{"formula": "Ge2 S5 Sb1 Sc1", "sg": "P3m1", "xc": "r2SCAN+rVV10", "a [Å]": 3.796, "unit-cell parameter c [Å]": 15.31, "density [g/cm3]": 4.104, "mean NN distance [Å]": 2.616, "mean layer spacing [Å]": 15.31}
{"formula": "ordered In0.5Ga0.5Se", "sg": "Pm", "xc": "PBE+D3(BJ)", "a [Å]": 6.758, "b-axis lattice constant [Å]": 3.886, "unit-cell parameter c [Å]": 8.430, "density [g/cm3]": 5.328, "mean NN distance [Å]": 2.513, "angle β between the conventional lattice vectors a and c [deg]": 105.4}
{"formula": "MgCdZn2O4", "sg": "Cm", "xc": "DFT-PBEsol", "a [Å]": 12.14, "b-axis lattice constant [Å]": 3.326, "unit-cell parameter c [Å]": 5.785, "density [g/cm3]": 5.343, "mean NN distance [Å]": 1.994, "angle β between the conventional lattice vectors a and c [deg]": 118.1}
{"formula": "In2Ga3AlSb6", "sg": "P3m1", "xc": "DFT (LDA)", "a [Å]": 4.374, "unit-cell parameter c [Å]": 21.42}
{"formula": "B2 C1 Lu1 Ni2", "sg": "I4/mmm", "case": "S on the B site (S_{B}), 1 in 10", "xc": "DFT-PBEsol", "a [Å]": 3.447, "unit-cell parameter c [Å]": 10.63, "average distance from the impurity site to its closest neighbour [Å]": 1.679, "atomic volume change ΔΩ/Ω0 [%]": 2.442}
{"formula": "Se2 Ta1", "case": "vanadium on the Ta site in a sheet, 1 in 12", "xc": "DFT (r2SCAN)", "a [Å]": 3.522, "distance between the outermost atomic planes [Å]": 3.254, "average distance from the impurity site to the 6 nearest atoms [Å]": 2.583, "relative variation of the area per atom [%]": 0.452}
{"formula": "Ge1 Si1 Sn1", "sg": "P-3m1", "xc": "DFT-PBEsol", "a [Å]": 4.151, "unit-cell parameter c [Å]": 10.22}
{"formula": "Hf3 O8 Si1", "sg": "P-43m", "xc": "DFT (r2SCAN)", "a [Å]": 4.979, "density [g/cm3]": 9.301, "mean NN distance [Å]": 1.892, "average nearest-neighbor distance around Hf (CN = 4) [Å]": 2.048}
{"formula": "ordered W0.5Mo0.5S0.5Te1.5", "sg": "P3m1", "case": "Cl on the S site (Cl_{S}), under +2.4% of biaxial strain in the (0001) plane (on the ordered crystal's own axes), 1 in 4", "xc": "rev-vdW-DF2", "a [Å]": 3.523, "unit-cell parameter c [Å]": 13.51, "average distance from the impurity site to the 3 nearest atoms [Å]": 2.583, "atomic volume change ΔΩ/Ω0 [%]": 0.432}
{"formula": "ordered Zn0.8Cd0.2S", "sg": "I-4m2", "case": "Li on the Zn site (Li_{Zn}) (site 1 of 2), 12.5% Li", "xc": "DFT-PBEsol", "a [Å]": 3.831, "unit-cell parameter c [Å]": 27.57, "average distance from the impurity site to the 4 nearest atoms [Å]": 2.363, "atomic volume change ΔΩ/Ω0 [%]": -0.259}
{"formula": "C3 Pb1 Si2", "sg": "Imm2", "case": "P on the Si site (P_{Si}), 1 in 10", "xc": "DFT-PBE", "a [Å]": 3.250, "b-axis lattice constant [Å]": 9.948, "unit-cell parameter c [Å]": 4.695, "average distance from the impurity site to the 4 nearest atoms [Å]": 1.838, "atomic volume change ΔΩ/Ω0 [%]": -0.441}
{"formula": "ordered Zr0.5Ti0.5O2", "sg": "Pc", "xc": "DFT-PBEsol", "a [Å]": 4.948, "b-axis lattice constant [Å]": 4.953, "unit-cell parameter c [Å]": 5.340, "density [g/cm3]": 5.186, "mean NN distance [Å]": 1.910, "angle β between the conventional lattice vectors a and c [deg]": 96.42, "experiment": "Zr0.5Ti0.5O2 (orthorhombic, Pbcn): density 5.15 g/cm³ (theoretical density from unit cell)"}